Si at the Σ9 (114)[1-10] symmetric tilt grain boundary in bcc W, 1.17 solute atoms per nm²; r²SCAN (remark: this method missed its lab check); segregation energy at the most stable site, relative to the most stable site in bulk W (negative = bound): -1.72 eV